Computed values

At the LC-ωPBE-D3(BJ)/SMD//B3LYP-D4 level, SiF₃-OGe(OH)₃ (SiGe-oxide cluster model), Si-O bond hydrolysis (aq), H₃PO₄-assisted (with 3 extra explicit water molecules and 1 M etchant, via an associative route) (remark: this method missed its lab check) shows a Gibbs free energy of the fifth intermediate (adduct) relative to the separated reactants at 25 °C of 27.4 kJ/mol.